Simulation summary

formula  symmetry  case  theory  remark  result
one NO molecule on a defect-free, unsupported hexagonal SiO₂ bilayer membrane  -  -  HSE06-D3(BJ) on r2SCAN+rVV10 geometries  r2SCAN+rVV10 missed its lab check on the few such cases measured; partly strain, at r2SCAN+rVV10's lattice constant  ΔE_TS for permeation (vs. free gas) 0.63 eV; barrier to pass through the sheet from its deepest physisorption well 0.74 eV; overall translocation barrier relative to the in-pore binding site 0.57 eV
loss of one O atom from adsorbed CO₂ to the surface, forming CO* and O*, on Si-terminated Mo₃Si(110)  -  -  RPBE//rev-vdW-DF2  the reactant is unbound in this method, so this means little  reaction barrier measured from the adsorbed reactant 0.15 eV
amorphous Al2O3 with 7.2 OH per nm²  -  C atom (in a molecule with no bond to the surface; bonded to 2 C and S) of intact adsorbed PhSH, coverage 0.90 per nm²  r2SCAN+rVV10  one small patch, and a learned potential made the glass; the surface is metastable, as it has a lower form  min. C-C bond distance 1.39 Å; upper end of the C–C bond-length range 1.40 Å; bonded C–S distance 1.78 Å; vertical distance above the highest heavy atom of the adsorbate-free surface 0.8 Å
single gas-phase pair of neutral O and La atoms  -  lowest-energy spin-unrestricted solution found  scalar-relativistic PBE0  the basis may hold a barely bound electron too tightly; unlike r2SCAN's  net number of unpaired electrons at 0.35 Å 3
parallel bilayer of H-MoTe2 midway between AbA BcB and AbA CaC stacking  -  vertical pressure P_z = 8 GPa, site labels in bottom-up order, uppercase anions  HSE06-D3(BJ) on r2SCAN+rVV10 geometries  not checked against measurements; sensitive to the layer spacing, which this method didn't relax  enthalpy relative to AbA BcB stacking 125.52 meV per unit cell
a-HfO₂ (6.7 OH/nm²)  -  tetrakis(dimethylamido)hafnium adsorbed on a full inhibitor layer of butylamine (bound by BuNH2 + OH* → C4H10N* + H2O; 4.2 per nm²), 1.19 nm² supercell, gas pressure 10 Pa  transition-state theory on rev-vdW-DF2//r2SCAN+rVV10  not checked against measurements; one patch of a glass that a learned potential made; with estimated vibrations  log10 of the equilibrium site occupancy (fraction of sites) by the intact molecule at 250 °C, neglecting reactions -9.9
bare TiN(100)  -  reaction WF6 → WF6* (between the inhibitors) at a full inhibitor layer of aniline (bound by aniline → C6H6N* + ½ H2; 4.5 per nm²), less one molecule per cell,, 1.78 nm² cell, gas at 10 Pa  transition-state theory on rev-vdW-DF2//r2SCAN+rVV10  not checked against measurements; from a constrained structure, not a true saddle; the adsorbed precursor is ionized, so this holds only at about one per cell; the top may be a constrained point on the way into the layer; with estimated vibrations  log10(r_net / s⁻¹) per site at 250 °C, competing reactions neglected 2.1; log10(r_net / s⁻¹) per site at 400 °C, competing reactions neglected 0.7; log10(r_net / s⁻¹) per site at 550 °C, competing reactions neglected -1.7
Si (Fd-3m) with As on 0.781% of the Si sites (3.9×10²⁰ cm⁻³)  -  periodic array of neutral dopants, at the undoped r2SCAN lattice, no spin-orbit coupling  TASK on r2SCAN geometries  the same calculation in HSE06 missed its lab check  theoretical shift in bandgap energy from the undoped to the doped crystal (host-like band edges) -0.021 eV
amorphous In-Ga-Zn oxide (In:Ga:Zn = 2:1:1)  -  O atom (bonded to 2 In and 2 Zn at 1.96 to 2.18 Å), defect-free, quenched sample 4  LAK on r2SCAN geometries  such values missed their lab check; a learned potential made the glass  C_Q (e²qQ/h) of ¹⁷O 1.63 MHz
wurtzite GaN with Sc on 50% of the cation sites  -  (0001) film at 0% biaxial strain, one quasi-random Ga24Sc24N48 cell, single domain  DFT (LDA)  not checked against measurements  elastic constant C11 270 GPa; elastic constant C12 160 GPa; elastic constant C13 136 GPa; elastic constant C33 138 GPa; elastic constant C44 83 GPa
orthorhombic NiSi  Pnma, #62  freestanding (010) thin film (t = 0.67 nm), 4 ML thick  RPBE on rescaled r2SCAN geometries  -  Fermi-level DOS per atom 0.392 states/(eV atom)
amorphous Si₃N₄ with 4.3×10¹⁴ cm⁻² NH₂ and 4.3×10¹⁴ cm⁻² NH  -  1,2,4-triazole adsorbed, 1.16 nm² of surface per supercell  ωB97M-V//r2SCAN+rVV10  not checked against measurements; one patch of a glass that a learned potential made; the slab has a lower form  adsorption energy of the intact molecule, negative when bound -1.11 eV
the reaction H2O* + Cl* → HCl* + OH* on Ni-terminated δ-Ni2Si(100) (axes b < a < c)  -  -  harmonic transition-state theory on optB88-vdW//rev-vdW-DF2  the same calculation in rev-vdW-DF2 missed its lab check on barriers; a lower minimum lies just before the saddle  log10 of the forward rate constant in s⁻¹ at 200 °C, per site at unit coverages 5.5; log10 of the forward rate constant in s⁻¹ at 300 °C, per site at unit coverages 6.8; log10 of the forward rate constant in s⁻¹ at 400 °C, per site at unit coverages 7.5
the reaction Al(C2H5)(Cp)* → Al(Cp)* + C2H5* on Al-terminated RuAl(100)  -  -  rev-vdW-DF2  this method puts whole depositions too far uphill  reaction energy at infinite separation of the adsorbed species 0.44 eV
single gas-phase pair of neutral Li and Cs atoms  -  most stable electronic state found, E = 0 for the dissociated atoms  scalar-relativistic MP2  not checked against measurements  E_int at R = 0.8 Å 100.9 eV; E_int at R = 0.9 Å 68.95 eV; E_int at R = 1 Å 48.74 eV; E_int at R = 1.1 Å 35.10 eV; E_int at R = 1.2 Å 25.43 eV; E_int at R = 1.3 Å 18.44 eV
C_int inside the layer in free-standing InSe monolayer  -  -  dielectric-dependent range-separated hybrid r2SCAN  such values missed their lab check  double acceptor level (-1/-2) above E_v 3.04 eV; double acceptor level (-1/-2) below E_c 0.14 eV; ε(-1/-2) vs. vacuum -3.91 eV
a-InGaZnO₄ (6.9 OH/nm²)  -  O atom (in CO2; bonded to C, and to In of the surface) of reacted CO2 (turned into CHO3 (with OH from the slab, on In and Zn)), at a coverage of 0.86/nm²  PBEsol ΔSCF on r2SCAN+rVV10 geometries  its lab check passed, but had no case like this; one small patch, and a learned potential made the glass; the surface is metastable, as it has a lower form; other products may be lower  O 1s XPS binding energy referred to the vacuum level of the surface before adsorption and calibrated to a single measured peak 536.95 eV; O 1s binding energy shift relative to the substrate peak 2.30 eV
cassiterite (SnO₂)  -  Pb_Sn  DFT (r2SCAN)  -  Bader charge of the Pb atom in charge state 0 2.26 e
gas-phase bond fission of SbHCl yielding SbH + Cl  -  -  ωB97M-V//ωB97X-D3(BJ)  not checked against measurements  dissociation energy at 0 K 3.16 eV
Cu_i in amorphous TeO₂  -  net charge -1, mean of per-cell minimum-energy sites  DFT (r2SCAN)  a learned potential made the glass  Bader charge on the Cu atom 0.61 e; total spin moment M_tot 0 μ_B
gaseous IrCp(PF3)  -  name: (cyclopentadienyl)(trifluorophosphine)iridium  ωB97M-V//ωB97X-D3(BJ)  a ground state's spin is unsure  ground state multiplicity M 3
Si  -  Al_Si-Coᵢ associate, charge 0, spin 1, about C3v symmetry, nucleus: Si with 4 Si at 2.35 to 2.36 Å, 4.53 Å from the atom with the most spin, mean of 3 alike  PBEsol on HSE06 geometries  the isotropic part lacks core polarization  isotropic HFCC of ²⁹Si -3.48 MHz; A_dip(²⁹Si) (A∥ = A_iso + 2A_dip) -0.58 MHz
InAs  -  Mg_In, defect charge of -1  DFT (r2SCAN)  -  off-center displacement of Mg 0.01 Å
the aqueous equilibrium [Ni(H2O)6]²⁺ + CN⁻ ⇌ [Ni(CN)(H2O)5]⁺ + H2O  -  ligand, in any protonation state: cyanide  ωB97M-V/SMD//B3LYP-D4 with no outer waters  this method missed its lab check; the method's mean absolute error on like measurements is 8.1 log units  log K for binding at 25 °C 12.0; ΔG° of reaction at 25 °C -68.3 kJ mol⁻¹